DFT results

Compound & System & Method & Remark & Result \\
\hline
isolated B⁰–Ti⁰ atom pair & lowest state found, E(AB) − E(A) − E(B) & scalar-relativistic CCSD(T) & not checked against measurements & interaction energy ΔE$_{int}$ at 1.5 Å 0.129 eV \\
gas-phase dissociative ionization e⁻ + GaMe2(OH2) → GaMe(OH2) + CH3⁺ + 2 e⁻ & - & PBE0-D3(BJ)//ωB97X-D3(BJ) & not checked against measurements & thermodynamic threshold (T = 0 K) 11.53 eV \\